r2SCAN+rVV10 run on atomic F adsorbed on α-cristobalite SiO2(101) with 4.9 NH2 per nm², surface coverage 0.61 /nm² (remark: not checked against measurements; the surface is metastable, as it has a lower form; at best metastable, as a reacted form is lower in r2SCAN+rVV10) finished: adsorption energy (negative if bound) = -1.80 eV, adsorption energy (against half a free F2 molecule) = -0.93 eV
r2SCAN+rVV10 with PBEsol's Born charges and ε∞ run on perovskite polymorph of SrTiO₃, (110) film clamped to the lattice of BaSnO3, space group Cc, pseudocubic axes a ≤ b, single domain at 0 K and fixed strain (remark: this method missed its lab check; the cell is polar, so this may be a frozen ferroelectric's response; omits the quantum motion that keeps real SrTiO3 non-polar) finished: permittivity between fields of ±1 MV/cm (normal to the film) = 39.5, polarization induced by 1 MV/cm (normal to the film) = 3.41 μC/cm², energy density stored at 1 MV/cm (normal to the film) = 1.72 J/cm³
HSE06 on r2SCAN geometries run on a-In–Ga–Zn–O with cation ratio In:Ga:Zn = 1:3:2, O atom (bonded to 3 Ga; 3.54 Å from the defect) at interstitial H (charge -1; as H on metal; nearest metals Ga at 1.6 Å, Zn at 1.8 Å, Ga at 3.0 Å, Ga at 3.3 Å and Zn at 3.4 Å) (remark: such values missed their lab check; a learned potential made the glass; usually not the lowest form at this charge) finished: quadrupole coupling C_Q of ¹⁷O = 5.34 MHz
r2SCAN-D4/SMD//B3LYP-D4 run on aqueous oxidation of the Si-Si bond of SiHF-Si on an edge of a ten-atom cage cut from silicon and capped with H, as on a (100) face (a cluster model of silicon) by peracetic acid, extra explicit H2O: 3, etchant: 1 mol/L, reaction type: multistep oxidation (remark: this method missed its lab check) finished: Gibbs energy of the reactant complex relative to the separated reactants (25 °C) = 23.9 kJ/mol, Gibbs energy of the intermediate relative to the separated reactants (adduct, 25 °C) = 28.4 kJ/mol, Gibbs energy of the product complex relative to the separated reactants (25 °C) = -465.7 kJ/mol
r2SCAN on HSE06 geometries run on gallium mononitride, fluorine incorporated on the nitrogen sublattice complexed with a gallium vacancy defect (F_N–v_Ga), charge +1, spin 1, about Cs symmetry, nucleus: Ga with 4 N at 1.88 to 1.99 Å, 3.29 Å from the atom with the most spin, mean of 2 alike (remark: the ground state is unsure; the isotropic part lacks core polarization; in a test radical the isotropic part was over 25% off the all-electron value) finished: isotropic ⁶⁹Ga hyperfine coupling a = -17.2 MHz, axial ⁶⁹Ga hyperfine coupling b (A∥ = a + 2b) = 0.36 MHz
r2SCAN on r2SCAN+rVV10 geometries run on Ru(0001) surface with a monolayer of hydrogen adsorbed at fcc hollow sites, intact adsorbed NO, at a coverage of 0.99/nm² (remark: a bond of the surface opens) finished: work function with the adsorbate = 5.25 eV
r2SCAN + harmonic transition-state theory run on oxygen vacancy (V_O) close to the interface between amorphous SiO₂ and amorphous InGaZnO₄ (model 2), 3.2 Å into the amorphous InGaZnO4 from interface 1, total charge +2, reaction: H in the O vacancy + H on a nearby anion → the vacancy + H2 (remark: one path at one site in one model; the products have a lower arrangement; the end differs between HSE06 and r2SCAN; only H's modes are counted, with one too many at the saddle; no tunnelling; not checked against measurements) finished: kinetic isotope effect on the reverse rate, hydrogen over deuterium (at 125 °C) = 1.0, kinetic isotope effect on the reverse rate, hydrogen over deuterium (at 400 °C) = 1.0
r2SCAN+rVV10 run on a free-standing (112) film of 8 cation layers cut from tetragonal (P42/nmc) ZrO2, indexed on a 3.6 × 3.6 × 5.2 Å cell, with 1 × (O added as a peroxide) on each face per 37 Å² cell (remark: not checked against measurements) finished: mean cation Bader charge in cation layer 1 (counted from the surface, mean of both faces) = 2.62 e, mean cation Bader charge in cation layer 2 (counted from the surface, mean of both faces) = 2.66 e, mean cation Bader charge in cation layer 3 (counted from the surface, mean of both faces) = 2.70 e, mean cation Bader charge in cation layer 4 (counted from the surface, mean of both faces) = 2.68 e
B2GP-PLYP-D3(BJ)//ωB97X-D3(BJ) run on gas-phase dissociative ionization e⁻ + MoOCl(OMe) → MoOCl + OCH3⁺ (rearranged) + 2 e⁻ (remark: not checked against measurements) finished: thermochemical threshold energy at 0 K = 11.38 eV
harmonic transition-state theory on rev-vdW-DF2 run on the reaction hfac* + N2H4* → Hhfac* + NH2NH* on Ir(111), Hhfac: hexafluoroacetylacetone (enol), hfac: hexafluoroacetylacetonate (remark: this method missed its lab check on barriers) finished: log10 of the backward rate constant in s⁻¹ (300 °C, per site at unit coverages) = 10.8
r2SCAN+rVV10 run on a shorted capacitor of tetragonal (P4mm) PbTiO3 (001) between MoO2-ended SrMoO3(001) electrodes, 17 cation planes thick, ending in PbO, cubic perovskite SrMoO3 strained to fit the film, abrupt single-domain model, planes counted from the interface that the polarization points away from (remark: not checked against measurements) finished: out-of-plane polar cation-anion offset in cation plane 1 = 0.38 Å, out-of-plane polar cation-anion offset in cation plane 2 = 0.25 Å, out-of-plane polar cation-anion offset in cation plane 3 = 0.36 Å, out-of-plane polar cation-anion offset in cation plane 4 = 0.27 Å, out-of-plane polar cation-anion offset in cation plane 5 = 0.35 Å, out-of-plane polar cation-anion offset in cation plane 6 = 0.27 Å
r2SCAN run on cubic boron nitride, v_B-mediated Al_B diffusion, path: the lowest for long-range travel, charge -3 (remark: a rival form or path lies close; not checked against measurements) finished: migration barrier at a hydrostatic volume change of -1.5% = 3.352 eV, migration barrier at a hydrostatic volume change of +1.5% = 3.328 eV, migration barrier at -2% biaxial strain in the (001) plane in the most favourable orientation = 3.126 eV, migration barrier at +2% biaxial strain in the (001) plane in the most favourable orientation = 3.136 eV, migration barrier at -1% strain under uniaxial stress along [110] in the most favourable orientation = 3.322 eV, migration barrier at +1% strain under uniaxial stress along [110] in the most favourable orientation = 3.297 eV
PBEsol run on Rh₆₅B₃₅ in amorphous form, from a melt-quench simulation (remark: not fully relaxed; a learned potential made the glass) finished: density = 10.3 g/cm³
r2SCAN-D4//ωB97X-D3(BJ) run on gaseous Mo(CO)(PH3), name: carbonyl(phosphine)molybdenum (remark: not checked against measurements) finished: anion vertical detachment energy (the anion is rearranged) = 2.03 eV
ωB97M-V//PBE0-D3(BJ) run on gas-phase reaction Mo(MeCp)(CO)2(NO) + NH3 → Mo(NH2)(CO)2(NO) + MeCpH (remark: not checked against measurements; the saddle lies below the separated products; the barrier from the reactants' complex may be much higher) finished: activation enthalpy at 298 K (one step, from separated reactants) = 165.6 kJ/mol, Gibbs energy of activation at 298 K and 1 bar (one step, from separated reactants) = 210 kJ/mol, Gibbs energy of activation at 500 K and 1 bar (one step, from separated reactants) = 242 kJ/mol, Gibbs energy of activation at 700 K and 1 bar (one step, from separated reactants) = 273 kJ/mol
ωB97M-V//r2SCAN+rVV10 run on AlMe3 adsorbed on β-Si3N4(10-10) with 4.5 NH2 and 4.5 NH per nm², coverage 0.76 per nm², intact (remark: not checked against measurements; counts from the monomer, though the vapour can be largely dimers) finished: adsorption energy (negative if bound) = -1.63 eV